Calculated properties

Ti5NbZn2 [No. 139] / r²SCAN / L* (CIELAB colour): 79 / CIELAB a*: -1 / b* (CIELAB color): 2 / C* (CIELAB color): 3
LaNiAl4Ge2 [No. 166] / r²SCAN / stiffness coefficient c11: 177 GPa / stiffness coefficient c12: 48.8 GPa / stiffness coefficient c13: 46.8 GPa / stiffness coefficient c33: 172 GPa / stiffness coefficient c44: 55.0 GPa / stiffness coefficient c14: 14.3 GPa
KHg2PdBr8 [No. 2] / r2SCAN+rVV10 / electron effective mass: 1.60 m_e
Zr3Ni8Au [No. 156] / r²SCAN / formation energy per atom: -0.4 eV per atom
C16H16F3NO4 [No. 2] / r2SCAN+rVV10 / mean Bader basin volume V_Bader of C: 8.1 Å^3 / mean Bader basin volume V_Bader of H: 6.3 Å^3 / mean Bader basin volume V_Bader of O: 15.9 Å^3 / mean Bader basin volume V_Bader of N: 10.8 Å^3 / mean Bader basin volume V_Bader of F: 15.0 Å^3
Cs2CaMnI6 [No. 164] / r2SCAN+U+rVV10 / Curie–Weiss θ: -9.0 K
antimonyl bromide (SbOBr) [No. 12] / r2SCAN+rVV10 / energy above hull (E_hull): 7 meV atom⁻¹ / cohesive energy: 3.50 eV per atom / density: 5.10 g/cm3 / ΔH_f (incl. SOC): -1.114 eV per atom
PdAgAl2 [No. 123] / r²SCAN / main component V_zz of the EFG tensor at Pd: -0.54 ×10²¹ V/m² / asymmetry parameter η of the Pd EFG tensor: 0.00 / magnitude of the Pd quadrupole coupling constant: 8.60 MHz / max. NQR freq. (Pd): 2.58 MHz / main component V_zz of the EFG tensor at Ag: 0.99 ×10²¹ V/m² / asymmetry parameter η of the Ag EFG tensor: 0.00
V6Zn2C [No. 189] / r²SCAN / reflectance at 450 nm: 57 % / reflectance at 550 nm: 55 % / reflectance at 633 nm: 59 % / reflectance at 650 nm: 59 %
C4H3ClO4 [No. 14] / r2SCAN+rVV10 / average Bader charge of C: 0.90 e / average Bader charge of H: 0.49 e / average Bader charge of O: -1.23 e / average Bader charge of Cl: -0.15 e
Y3PtN [No. 63] / r²SCAN / magnetic polarization J: 0.045 T / spin polarization P at the Fermi energy: 41 %
Fr2CoF6 [No. 225] / r2SCAN+U / magnetic polarization J: 0.062 T
ScTiZn6 [P-6m2] / r²SCAN / reflectance dip wavelength: 510 nm / reflectance at the dip: 46 %
Y5Rh15B4 [No. 123] / r²SCAN / ω_p: 3.07 eV / v_F,rms: 2.72 ×10⁵ m/s / product of resistivity and mean free path: 15.4 ×10⁻¹⁶ Ω m² / ħω_p,min: 2.13 eV / maximum plasma frequency: 3.44 eV / ρλ along the most favorable axis: 12.1 ×10⁻¹⁶ Ω m²
BaCu2SnSeS3 [P1] / r2SCAN+rVV10 shifted to the HSE06 gap / RI (long-wavelength limit): 2.55 / high-frequency dielectric constant: 6.52 / RI at 589 nm: 2.95 / long-wavelength birefringence: 0.365 / optical birefringence at 589 nm: 0.675 / photon energy at which the direct absorption coefficient reaches 1 μm⁻¹: 2.02 eV
WMn3B4 [Pm] / r²SCAN / resistivity–mean free path product along the worst axis: 27.1 ×10⁻¹⁶ Ω m² / transport spin polarization: -11 %
Rb2CeUN4 [No. 10] / r²SCAN / stiffness coefficient c11: 231 GPa / stiffness coefficient c12: 113 GPa / stiffness coefficient c13: 24.7 GPa / stiffness coefficient c22: 196 GPa / stiffness coefficient c23: 23.0 GPa / stiffness coefficient c33: 131 GPa
TiCo10B3 [No. 225] / r²SCAN / site-projected magnetic moment of Ti: -0.41 μ_B / site-projected magnetic moment of B: -0.10 μ_B
Au7GaGe2 [Cmmm] / r²SCAN / shortest Au–Ge distance: 2.48 Å / shortest Au–Ga distance: 2.69 Å
La2YCoBi [No. 123] / r2SCAN+rVV10 / orbital-resolved DOS at E_F for La 5d (eV⁻¹ per La atom): 0.96 / orbital-resolved DOS at E_F for La 4f (eV⁻¹ per La atom): 0.12 / orbital-resolved DOS at E_F for Y 4d (eV⁻¹ per Y atom): 0.74 / orbital-resolved DOS at E_F for Co 3d (eV⁻¹ per Co atom): 0.30 / orbital-resolved DOS at E_F for Bi 6s (eV⁻¹ per Bi atom): 0.014 / orbital-resolved DOS at E_F for Bi 6p (eV⁻¹ per Bi atom): 0.087
NaBiZn2F8 [No. 65] / r²SCAN / electron DOS mass m_de: 1.4 m_e / conduction band effective density of states N_c at 300 K: 4.3e+19 cm⁻³ / gap to the next-higher conduction band: 1.30 eV / hole mass: 2.1 m_e / density of states effective mass of holes: 3.6 m_e / effective density of states in the valence band at 300 K: 1.7e+20 cm⁻³
Ba2LuRhO6 [No. 225] / r²SCAN / computed total gap width in the non-metallic spin channel: 2.76 eV
Ag6ZnGa2 [C2/m] / r²SCAN / average volume per atom: 17 A^3/atom
Mg2ZnSeS2 [Cmc21] / r²SCAN / magnitude of the Zn quadrupole coupling constant: 2.59 MHz / max. NQR freq. (Zn): 0.691 MHz / main component V_zz of the EFG tensor at Se: -7.67 ×10²¹ V/m² / asymmetry parameter η of the Se EFG tensor: 0.90 / main component V_zz of the EFG tensor at S: 3.34 ×10²¹ V/m² / asymmetry parameter η of the S EFG tensor: 0.08